Simulation summary

Within r²SCAN+U+rVV10, CdI2-type Br2Co is found to have a K/G of 1.90, a P-wave velocity VP of 2.98 km/s, a shear-wave speed cs of 1.66 km/s, an average sound velocity of 1.84 km/s, a θD of 189 K and a κph,min of 0.41 W/(m·K).
Within DFT (r2SCAN), CuO2Ti4 (space group Cmcm, orthorhombic) is found to have an unscreened free-carrier plasma energy ħω_p of 3.06 eV, a lowest of the three principal unscreened plasma energies of 2.70 eV, a lowest-energy plasmon of 14.90 eV, a fraction of incident sunlight absorbed by an opaque specimen of 42 %, a T_vis of a 10 nm film of 22 % and a spectral width of the indefinite-permittivity range of 0.00 eV.
Within DFT (r2SCAN), As4HfNiPd3TiZr (space group Pm, monoclinic) is found to have a n(Ni 3d) per atom summed over filled states of 8.9, an occupied Ni 3d band center relative to the Fermi level of -2.09 eV, a n(Pd 4d) per atom summed over filled states of 9.2, an occupied Pd 4d band center relative to the Fermi level of -3.82 eV, a n(As 4s) per atom summed over filled states of 1.6 and an occupied As 4s band center relative to the Fermi level of -12.10 eV.
Cu3F8Zn (space group Cm, monoclinic) was studied in r²SCAN+U, where its E_f equals -1.98 eV per atom.
Within DFT (r2SCAN), AsTiZr (space group I4/mmm, tetragonal) is found to have a CIELAB lightness of 76, a color coordinate a* of 1, a color parameter b* of 1 and a chroma (C*ab) of 1.
Within DFT (r2SCAN), FeRh2Si (space group P4/mmm, tetragonal) is found to have a R at λ = 450 nm of 47 %, a R at λ = 550 nm of 49 %, a R at λ = 633 nm of 53 % and a R at λ = 650 nm of 54 %.
C12H15BrN2O2 (space group P21/m, monoclinic) was studied in r²SCAN+rVV10, where its E_f equals -0.07 eV per atom.
Within DFT (r2SCAN), Cu2MgRh (space group I-4m2, tetragonal) is found to have an average partial charge on magnesium by Bader partitioning of 1.59 e, an average partial charge on rhodium by Bader partitioning of -1.06 e and an average partial charge on copper by Bader partitioning of -0.26 e.
In3Mg2Rh (space group P63/mmc, hexagonal) was studied in DFT (r2SCAN), where its average partial charge on magnesium by Bader partitioning equals 1.49 e, its average partial charge on rhodium by Bader partitioning equals -1.38 e and its average partial charge on indium by Bader partitioning equals -0.54 e.
Within DFT (r2SCAN), InSe2Ti (space group R-3m, rhombohedral) is found to have an E_f of -0.98 eV per atom.
Within DFT (r2SCAN), AlInN2 (space group I-42d, tetragonal) is found to have an absolute value of eQV_zz/h at the aluminum nucleus of 2.12 MHz, a highest nuclear quadrupole resonance frequency of aluminum of 0.635 MHz, a Vzz(N) of -2.38 ×10²¹ V/m², an electric field gradient asymmetry η at the nitrogen nucleus of 0.26, an absolute value of eQV_zz/h at the nitrogen nucleus of 1.18 MHz and a highest nuclear quadrupole resonance frequency of nitrogen of 0.959 MHz.
Al3Ge2Hf3Pt (space group P-62m, hexagonal) was studied in DFT (r2SCAN), where its CIELAB lightness equals 78, its color coordinate a* equals -3, its color parameter b* equals 9 and its chroma (C*ab) equals 9.